DFT results

We ran DFT (r2SCAN) on cubic NbBi₁₂O₂₀ (I23) and found that its Bi-projected mean phonon frequency is 100 cm-1, its Nb-projected mean phonon frequency is 258 cm-1 and its O-projected mean phonon frequency is 350 cm-1.
We ran HSE06 with spin–orbit coupling on conduction electrons in monoclinic GeSe₂O₆ (P2₁/c) and found that its S at carrier concentration 1e+18 cm⁻³ and T = 600 K is -585 uV/K, its S at carrier concentration 1e+19 cm⁻³ and T = 600 K is -387 uV/K, its S at carrier concentration 1e+20 cm⁻³ and T = 600 K is -199 uV/K and its S at carrier concentration 1e+21 cm⁻³ and T = 600 K is -73 uV/K.
When monoclinic ScYLa₂O₆ (P2₁/c) is calculated with DFT (r2SCAN), the phonon cut-off frequency ν_max is 634 cm-1, the average phonon wavenumber is 292 cm-1, the Debye temperature from the mean phonon frequency is 561 K, the largest gap in the phonon spectrum is 56 cm-1, the vibrational energy at 0 K is 54.4 meV atom⁻¹ and the constant-volume specific heat capacity at 298 K is 0.407 J g⁻¹ K⁻¹.
We ran DFT (r2SCAN) on fcc cobalt (300 K) (remark: metallic, and in good metals electrons carry most of the heat; the lattice part leaves out scattering by electrons, so may be too high) and found that its PBEsol Wiedemann-Franz electronic thermal conductivity κel at room temperature is 350 W/m-K, its κph is 58 W/m-K, its monoisotopic lattice thermal conductivity is 58 W/m-K, its lattice thermal conductivity including grain-boundary scattering (100 nm grains) is 42 W/m-K, its lattice thermal diffusivity αL is 16 mm²/s, its isochoric volumetric heat capacity is 3.51 MJ/(m³ K) and its heat-capacity-weighted anharmonic linewidth-to-frequency ratio in percent is 0.58. In experiments on Co (P63/mmc), the thermal conductivity is 100 W/(m K) (300 K).